DFT results

Nb2CrMo (P4/mmm, No. 123) | MACE-MPA-0 (machine-learned potential) (remark: without LO-TO splitting) | maximum zone-center phonon frequency (no LO-TO splitting): 256 cm⁻¹
YSc2GaC (P4/mmm, No. 123) | MACE-MPA-0 (machine-learned potential) (remark: without LO-TO splitting) | maximum zone-center phonon frequency (no LO-TO splitting): 408 cm⁻¹
HfZrOsCo (F-43m, No. 216) | MACE-MPA-0 (machine-learned potential) (remark: without LO-TO splitting) | maximum zone-center phonon frequency (no LO-TO splitting): 189 cm⁻¹
BaSrSn2Se4 (P2/m, No. 10) | PET-MAD-S 1.6 (machine-learned potential) (remark: without LO-TO splitting) | maximum zone-center phonon frequency (no LO-TO splitting): 148 cm⁻¹
HfCo3Si4 (Pm, No. 6) | PET-OMat-S (machine-learned potential) (remark: doubtful: it relaxed to a cell whose proportions differ from the given one's by over 8%; without LO-TO splitting) | maximum zone-center phonon frequency (no LO-TO splitting): 462 cm⁻¹
Ru2AgCu3 (Amm2, No. 38) | PET-OMat-S (machine-learned potential) (remark: without LO-TO splitting) | maximum zone-center phonon frequency (no LO-TO splitting): 223 cm⁻¹
HgCd2S2Se (P3m1, No. 156) | r2SCAN (remark: without LO-TO splitting) | maximum zone-center phonon frequency (no LO-TO splitting): 282 cm⁻¹
Y2NOCl (P3m1, No. 156) | r2SCAN (remark: without LO-TO splitting) | maximum zone-center phonon frequency (no LO-TO splitting): 558 cm⁻¹
CsMg2Cd2As3 (Pmmm, No. 47) | PBEsol (remark: without LO-TO splitting) | maximum zone-center phonon frequency (no LO-TO splitting): 265 cm⁻¹
Ir7Ga (Fm-3m, No. 225) | HSE06 (remark: without LO-TO splitting) | maximum zone-center phonon frequency (no LO-TO splitting): 220 cm⁻¹
Lu3O8 (P-62m, No. 189), on the lattice of U3O8 | SevenNet-0 (machine-learned potential) (remark: without LO-TO splitting) | maximum zone-center phonon frequency (no LO-TO splitting): 480 cm⁻¹
SrB2PtO6 (R-3, No. 148) | SevenNet-0 (machine-learned potential) (remark: without LO-TO splitting) | maximum zone-center phonon frequency (no LO-TO splitting): 1180 cm⁻¹
AgCu (P21/m, No. 11) | MACE-MPA-0 (machine-learned potential) (remark: without LO-TO splitting) | maximum zone-center phonon frequency (no LO-TO splitting): 197 cm⁻¹
MgSnZn4O6 (P3) | SevenNet-l3i5 (machine-learned potential) (remark: without LO-TO splitting) | maximum zone-center phonon frequency (no LO-TO splitting): 533 cm⁻¹
Al3NiRh (P3m1, No. 156) | PET-OMat-S (machine-learned potential) (remark: without LO-TO splitting) | maximum zone-center phonon frequency (no LO-TO splitting): 360 cm⁻¹
W2RuCo (P4/mmm, No. 123) | PET-OMat-S (machine-learned potential) (remark: without LO-TO splitting) | maximum zone-center phonon frequency (no LO-TO splitting): 231 cm⁻¹
C8H12N4 (P-1), at 0.5 GPa | HSE06+D3(BJ) (remark: without LO-TO splitting) | maximum zone-center phonon frequency (no LO-TO splitting): 3186 cm⁻¹
AlNb4Mo5 (P4/mmm, No. 123) | PET-OMat-S (machine-learned potential) (remark: without LO-TO splitting) | maximum zone-center phonon frequency (no LO-TO splitting): 329 cm⁻¹
W2AlInSe8 (Cm) | PET-OMAD-S (machine-learned potential) (remark: without LO-TO splitting) | maximum zone-center phonon frequency (no LO-TO splitting): 307 cm⁻¹
Pb3Sn2O7 (R-3c, No. 167) | PBEsol (remark: without LO-TO splitting) | maximum zone-center phonon frequency (no LO-TO splitting): 709 cm⁻¹
UPdAl (P-62m, No. 189) | SevenNet-0 (machine-learned potential) (remark: without LO-TO splitting) | maximum zone-center phonon frequency (no LO-TO splitting): 337 cm⁻¹
Ni6RhCo (P4/mmm, No. 123) | MACE-MPA-0 (machine-learned potential) (remark: without LO-TO splitting) | maximum zone-center phonon frequency (no LO-TO splitting): 252 cm⁻¹
UCu2Si2 (P4/nmm, No. 129) | PET-OMat-S (machine-learned potential) (remark: without LO-TO splitting) | maximum zone-center phonon frequency (no LO-TO splitting): 362 cm⁻¹
Pt2Cu7 (P-31m, No. 162) | EAM (force field) (remark: without LO-TO splitting) | maximum zone-center phonon frequency (no LO-TO splitting): 254 cm⁻¹